Computed values

With DFT-r2SCAN, we obtain for the (103) surface of ZnGa2GeP4 (I-42m) an E_surf of 1.0 J/m².
With DFT-r2SCAN, we obtain for the (01-12) surface of Ni3InSn (R-3m) (no spin) an E_surf of 1.3 J/m².
With DFT-r2SCAN, we obtain for Ta4CuNa3O12(1 0 1) surface (No. 137) an E_surf of 1.3 J/m².
Calculations on Ga3Ti4Lu2N3(0 0 1) surface (No. 63) with DFT-PBEsol yield an E_surf of 2.1 J/m².
With DFT-r2SCAN, we obtain for the (101) surface of Sr2SiB2O7 (P-421m) an E_surf of 0.8 J/m².
Calculations on β-tridymite silicon(IV) oxide(11-22) surface (No. 194) with DFT-r2SCAN yield an E_surf of 2.0 J/m². When SiO2 (amorphous) is measured, the mean surface energy is 0.26 J/m² (296 K, total surface energy, anhydrous, heat of solution).
Calculations on Ni2HfSi2(1 1 6) surface (No. 139) (NSP calculation) with DFT-PBEsol yield an E_surf of 2.1 J/m².
Calculations on Zr3P(5 1 0) surface (No. 86) with DFT-r2SCAN yield an E_surf of 1.9 J/m².